{"compound": "monoclinic Zr4O6(OH)4·H2O", "space_group": "Cc", "method": "DD-r2SCANH with spin-orbit coupling", "excess of the least direct gap over the band gap by DD-r2SCANH [eV]": 0.00}
{"compound": "cubic Al1 Pt1 Ta1", "space_group": "F-43m", "method": "DD-r2SCANH with spin-orbit coupling", "excess of the least direct gap over the band gap by DD-r2SCANH [eV]": 0.07}
{"compound": "orthorhombic B6 C1 Li1", "space_group": "Amm2", "method": "DD-r2SCANH", "excess of the least direct gap over the band gap by DD-r2SCANH [eV]": 0.22}
{"compound": "Li2CaO2", "space_group": "P-3m1", "method": "DD-r2SCANH", "excess of the least direct gap over the band gap by DD-r2SCANH [eV]": 0.24}
{"compound": "NdAlO3", "space_group": "R-3c", "method": "DD-r2SCANH", "remark": "4f levels left out", "excess of the least direct gap over the band gap by DD-r2SCANH [eV]": 0.05}
{"compound": "Cu2WTe4", "space_group": "I-42m", "method": "DD-r2SCANH with spin-orbit coupling", "excess of the least direct gap over the band gap by DD-r2SCANH [eV]": 0.24}
{"compound": "La3Bi2Ga3O12", "space_group": "P1", "method": "DD-r2SCANH with spin-orbit coupling", "excess of the least direct gap over the band gap by DD-r2SCANH [eV]": 0.45}
{"compound": "monoclinic Hg1 N10 O1 P6", "space_group": "C2/m", "method": "DD-r2SCANH with spin-orbit coupling", "excess of the least direct gap over the band gap by DD-r2SCANH [eV]": 0.00}
{"compound": "monoclinic Al1 Ca1 O6 Sb1 Sr1", "space_group": "Pc", "method": "DD-r2SCANH with spin-orbit coupling", "excess of the least direct gap over the band gap by DD-r2SCANH [eV]": 0.00}
{"compound": "monoclinic Cd2 Li3 O6 Sb1", "space_group": "C2/m", "method": "DD-r2SCANH with spin-orbit coupling", "excess of the least direct gap over the band gap by DD-r2SCANH [eV]": 0.34}
{"compound": "triclinic H12 Mg3 Na4 Zn1", "space_group": "P-1", "method": "DD-r2SCANH with spin-orbit coupling", "excess of the least direct gap over the band gap by DD-r2SCANH [eV]": 0.00}
{"compound": "SiAsSe", "space_group": "C2", "method": "DD-r2SCANH with spin-orbit coupling", "excess of the least direct gap over the band gap by DD-r2SCANH [eV]": 0.10}